Simulation summary

- orthorhombic NbPSe (100) (Immm), 6.9 Å thick: r2SCAN density of states within about 0.2 eV of the Fermi energy 0.547 states/eV per atom
- orthorhombic ZrTa2C3 (001) (Immm), 14.5 Å thick: AM05 density of states within about 0.2 eV of the Fermi energy 0.277 states/eV per atom
- monoclinic WMo6 (C2/m): PBE density of states within about 0.2 eV of the Fermi energy 0.618 states/eV per atom
- ThCr2Si2-type BaNi2As2 (101), 11.6 Å thick: r2SCAN density of states within about 0.2 eV of the Fermi energy 0.625 states/eV per atom